At the optB86b-vdW level, Ta5Al3 intermetallic [Cmmm, No. 65] shows an electronic density of states near the Fermi level (within about 0.4 eV) of 0.619 states/eV per atom. According to r2SCAN, a fluorine-on-oxygen substitution in Y2AuP2O [C2/m, No. 12] (1 in 6) has an electronic density of states near the Fermi level (within about 0.4 eV) of 0.145 states/eV per atom.